First-principles data

When tetragonal SnSe2 (tin(IV) selenide) [I-42d] (-4.5% uniaxial strain along [110], other dimensions held) is calculated with r²SCAN (remark: without LO-TO splitting), the top optical phonon is 247 cm-1.